{"compound": "Mn2AgSnSe4", "space_group": "I-42m", "system": "indium-on-tin substitution, 1 out of 4", "method": "DFT (r2SCAN)", "density of states within about 0.4 eV of the Fermi level [states/eV per atom]": 0.193, "spin polarisation near the Fermi level [%]": -5.06, "net spin moment of the cell [μB]": 0.774, "largest spin moment on one atom [μB]": 4.338}
{"compound": "(11-20) Mg2Zn3Se4Te surface", "space_group": "R3m", "system": "slab thickness = 8.2 Å", "method": "SOGGA", "surface energy [J/m2]": 0.34}
{"compound": "Fe4As3PSe4", "space_group": "P1", "method": "MACE-MPA-0 (machine-learned potential)", "formation energy [eV/atom]": -0.33}
{"compound": "(11-20) CdHg3Te4 surface", "space_group": "R3m", "system": "slab thickness = 9.2 Å", "method": "r2SCAN+D3(BJ)-ATM", "remark": "doubtful: it includes the strain energy of another functional's geometry", "surface energy [J/m2]": 0.25}
{"compound": "Sr2PdCu4Sb3", "space_group": "P-4m2", "system": "neutral palladium antisite on the copper site (site 2 of 3), 30-site supercell", "method": "HSE12", "density of states within about 0.4 eV of the Fermi level [states/eV per atom]": 0.244}
{"compound": "Na2CaZn2O4", "space_group": "C2/m", "method": "DFT (r2SCAN)", "lattice constant a [Å]": 11.11, "lattice constant b [Å]": 3.351, "lattice constant c [Å]": 8.151}
{"compound": "Ag2VAsO6", "space_group": "P-1", "system": "Ge substituting for As, 1 in 4", "method": "r2SCAN+D3(BJ)-ATM", "remark": "doubtful: it includes the strain energy of another functional's geometry", "substitution energy [eV]": 0.08}
{"compound": "(11-20) Ru2Ni3Cu2 surface", "space_group": "R-3m", "system": "slab thickness = 5.2 Å", "method": "DFT (PBEsol)", "work function [eV]": 4.53}